When the Ce(Ga) defect in cubic Al3GaP4 (P-43m) (ordered alloy) is calculated with r2SCAN with HSE06 band edges (remark: such peaks were too low in GaN; not checked against measurements), the emission maximum assuming radiative electron capture by a center of charge +1 is 1.55 eV. We ran r2SCAN with HSE06 band edges + a polaron self-interaction correction on the K(Sc) defect in cubic scandium oxide (Ia-3) (Wyckoff 8a site, 6-fold coordinated by O, mean neighbour distance 2.12 Å) (remark: such peaks were too low in GaN) and found that its emission maximum assuming radiative electron capture by a center of charge -1 is 3.13 eV. We ran r2SCAN with HSE06 band edges on the Mn(Zr) defect in HZO (Cmmm) (remark: such peaks were too low in GaN; this method missed its lab check on levels) and found that its emission maximum assuming radiative electron capture by a center of charge 0 is 1.80 eV. When the Pd(i) defect in cubic CdMg3Te4 (P-43m) (ordered alloy) is calculated with r2SCAN+rVV10 with HSE06 band edges (remark: a lower state may be missing; such peaks were too low in GaN), the emission maximum assuming radiative electron capture by a center of charge +1 is 1.94 eV. When the Re(As) defect in monoclinic arsenic triselenide (C2/m) (Wyckoff letter i, multiplicity 4, bonded to 6 Se, mean bond length 2.68 Å) is calculated with r2SCAN+rVV10 with HSE06 band edges (remark: such peaks were too low in GaN; this method missed its lab check on levels), the Eem (radiative h⁺ capture, initial charge -1) is 0.43 eV. We ran r2SCAN with HSE06 band edges on the Ti(Ga) defect in luzonite-type AlAs4Ga3 (ordered alloy) (remark: such peaks were too low in GaN; this method missed its lab check on levels) and found that its emission maximum assuming radiative electron capture by a center of charge +1 is 0.93 eV. When the Sr(Al) defect in monoclinic Al7N8Sc (Cm) (chemically ordered alloy, 2a site, 4 N neighbors, mean bond length 1.91 Å) is calculated with r2SCAN with HSE06 band edges + a polaron self-interaction correction (remark: such peaks were too low in GaN; this method missed its lab check on levels), the emission maximum assuming radiative electron capture by a center of charge 0 is 3.05 eV. We ran r2SCAN with HSE06 band edges on Li on Ce's site in ceria (CeO2) (Fm-3m) (remark: such peaks were too low in GaN) and found that its emission maximum assuming radiative electron capture by a center of charge 0 is 1.17 eV. When the Pd(i) defect in cubic dysprosium oxide (Ia-3) is calculated with r2SCAN with HSE06 band edges (remark: a lower state may be missing; such peaks were too low in GaN), the Eem (radiative h⁺ capture, initial charge 0) is 1.18 eV. When the Fe(Nb) defect in B-niobium pentoxide is calculated with r2SCAN with HSE06 band edges (remark: a charge may not be stable; such peaks were too low in GaN; this method missed its lab check on levels), the emission maximum assuming radiative electron capture by a center of charge 0 is 1.36 eV. When K on Mg's site in MgZn3Se4 (P-43m) (an ordered alloy) is calculated with r2SCAN with HSE06 band edges + a polaron self-interaction correction (remark: such peaks were too low in GaN; this method missed its lab check on levels), the emission maximum assuming radiative electron capture by a center of charge 0 is 1.41 eV. When the Cr(i) defect in rhombohedral Bi3SbTe6 (R-3m) (ordered alloy) is calculated with r2SCAN+rVV10 with HSE06 band edges (remark: a lower state may be missing; a charge may not be stable; such peaks were too low in GaN; this method missed its lab check on levels), the emission maximum assuming radiative electron capture by a center of charge +2 is 0.34 eV.